crystal; space group; functional; ΔE_mix vs. F4̄3m InSb and F4̄3m AlSb [meV/atom]
ordered Al₀.₅In₀.₅Sb; P4̄m2; LAK; 13.86